Crystal & Case & Theory & Remark & Result \\
\hline
protolytic elimination of HCl from BCl$_{2}$OCH$_{3}$ + CH$_{3}$OH to form BCl(OCH$_{3}$)$_{2}$ in the gas phase & - & ωB97M-V//ωB97X-D3(BJ) & this method missed its lab check on activation energies & ΔH‡(298 K) relative to separated reactants on the singlet surface 18.6 kJ mol⁻¹ \\
a-HfO$_{2}$ with F coverage of 6.7 nm⁻² & C atom (bonded to 2 H, C and Al, and to Hf of the surface) of intact adsorbed AlEt3, surface coverage 0.84 nm⁻² & r2SCAN+rVV10 & one small patch, and a learned potential made the glass; the surface is metastable, as it has a lower form & length of the C–H bond 1.10 angstrom; interatomic distance between bonded C atoms 1.54 angstrom; length of the C–Al bond 2.05 angstrom; r(C_ads–Hf_surf) 2.68 angstrom; vertical distance above the highest heavy atom of the adsorbate-free surface -1.2 angstrom \\